Simulation summary

[DFT-r2SCAN] Ba16Cu32O31Se (100) surface [#44] (remark: may be polar): surface energy = 0.8 J/m2
[r²SCAN+rVV10] Sb4(BO4)(PO4)3 (110) surface [#8] (remark: perhaps lowered by a distortion): surface energy = 0.3 J/m2
[r²SCAN+U] chrysoberyl-type BeCr2O4 (121) surface: surface energy = 2.1 J/m2
[DFT-r2SCAN] La2CSe (10-14) surface [#166]: surface energy = 0.5 J/m2
[DFT-r2SCAN] ThNb2O7 (001) surface [#63]: surface energy = 0.8 J/m2
[r²SCAN+D4] Ta5Se2 (001) surface [#139]: surface energy = 0.2 J/m2
[DFT-r2SCAN] Ho2Al3 (131) surface [#43]: surface energy = 1.4 J/m2
[r²SCAN+rVV10] SnTe3 (102) surface [#123] (remark: perhaps lowered by a distortion): surface energy = 0.3 J/m2
[r²SCAN+rVV10] Ba2PdGa (0001) surface [#160]: surface energy = 0.3 J/m2
[r²SCAN+rVV10] C4P2F12 (001) surface [#14]: surface energy = 0.1 J/m2
[DFT-r2SCAN] brownmillerite Ca2MnAlO5 (101) surface: surface energy = 1.4 J/m2
[DFT-r2SCAN] Be7Cd8SnGe16P32 (101) surface [#82]: surface energy = 0.7 J/m2
[r²SCAN+rVV10] CaNb2O6 (310) surface [#60]: surface energy = 1.3 J/m2
[DFT-r2SCAN] PmAg4Cd (110) surface [#216]: surface energy = 1.1 J/m2
[DFT-r2SCAN] BaZrGe3O9 (20-21) surface [#188] (remark: may be polar): surface energy = 1.2 J/m2
[r²SCAN+rVV10] Eu3InO (100) surface [#221]: surface energy = 0.8 J/m2
[r²SCAN+rVV10] ordered ZnSe0.5S0.5 (110) surface [#115]: surface energy = 0.8 J/m2
[r²SCAN+rVV10] KNd2CuS4 (001) surface [#63]: surface energy = 0.7 J/m2
[r²SCAN+rVV10] half-Heusler MgAuSn [F-43m], (110) surface: surface energy = 1.1 J/m2
[DFT-r2SCAN] Pb5Zr4TiO15 (001) surface [#8] (remark: perhaps lowered by a distortion): surface energy = 0.9 J/m2
[DFT-r2SCAN] Hf2Ga2Al (120) surface [#43]: surface energy = 1.7 J/m2
[DFT-r2SCAN] Gd2Ni3Si (11-22) surface [#194]: surface energy = 1.5 J/m2
[r²SCAN+rVV10] Ni4Pt5 [C2/m], (001) surface: surface energy = 2.5 J/m2
[r²SCAN+rVV10] CuTaF6 (2-1-16) surface [#148]: surface energy = 0.3 J/m2